According to r2SCAN+rVV10, the (001) surface of RbSO2F in P21/m (13.6 Å film) has an electron affinity of 2.09 eV. At the GGA-PBE level, a sheet of In8Se5S3 shows an electron affinity of 4.52 eV. At the GGA-PBE level, the (010) facet of lautite (CuAsS) in Pnma, orthorhombic (5.7 Å film) shows an electron affinity of 4.00 eV. At the GGA-PBEsol level, the (112̄0) facet of layered α-lithium aluminate (7.0 Å film) shows an electron affinity of 2.39 eV. At the LDA level, the (10-10) surface of wurtzite MgSe in P63mc (14.6 Å film) shows an electron affinity of 3.88 eV. At the rev-vdW-DF2 level, a sheet of PbBr2 in Cmce (3 layers) shows an electron affinity of 4.50 eV. At the GGA-PBEsol level, the (100) facet of tetragonal LaSbTe in P4/nmm, tetragonal (8.8 Å film) shows an electron affinity of 4.16 eV. According to WC, the (100) facet of orthorhombic ordered Ge₀.₅Si₀.₅O₂ in Cmmm, orthorhombic (15.3 Å film) has an electron affinity of 5.21 eV. According to PBE0@PBE, the (112̄0) facet of trigonal ordered Ga₀.₇₅Al₀.₂₅As in P3m1, trigonal (8.1 Å film) has an electron affinity of 3.30 eV. At the PBE0@PBE level, a two-dimensional crystal of orthorhombic hafnium nitride chloride in Pmmn, orthorhombic (1 layer) shows an electron affinity of 3.15 eV. When the (110) surface of InP (F-43m) is measured, the electron affinity is 4.38 eV (single crystal, (110) face, photoelectric threshold minus gap). At the LDA level, the (110) surface of zinc-blende InP in F-43m (12.5 Å film) shows an electron affinity of 4.07 eV. Measurements on SnS2 (P-3m1) find an electron affinity of 4.24 eV. According to TPSS, a two-dimensional crystal of 4H-tin disulfide (2 layers) has an electron affinity of 5.24 eV. At the SCAN level, the (100) facet of orthorhombic AlGa₂P₃ in Imm2, orthorhombic (3.9 Å film) shows an electron affinity of 3.75 eV. When Ga2O3 (C2/m) is measured, the electron affinity is 4 eV. According to GGA-PBE, the (0001) surface of alpha-Ga2O3 in R-3c (13.4 Å film) has an electron affinity of 4.19 eV. Experimentally, SiO2 (amorphous) has an electron affinity of 0.9 eV (300 K, approximate). At the LAK level, the (100) facet of rutile-type silica (14.7 Å film) shows an electron affinity of 3.47 eV. Experimentally, AlN (P63mc) has an electron affinity of 1.9 eV. At the LAK level, the (110) facet of rocksalt aluminum nitride (10.0 Å film) shows an electron affinity of 3.16 eV.